Calculated properties

layered hexagonal (held flat) GaN with Zn on 16.7% of the cation sites and Ti on 16.7% of the cation sites (stress-free, one quasi-random Ga32Zn8Ti8N48 cell) was studied in r2SCAN (remark: not checked against measurements), where its energy difference from the wurtzite phase, E − E_wurtzite equals 314.4 meV per formula unit.
Within r²SCAN on HSE06 geometries, F on O's site next to F on O's site in alpha-quartz SiO2 [P3221] (charge +1, spin 1/2, about C1 symmetry, nucleus: F with 2 Si at 1.68 to 1.86 Å, part of the defect, 4.56 Å from the atom with the most spin) (remark: this charge is never the stable one) is found to have a Voronoi spin population of the atom of 0.001 electrons.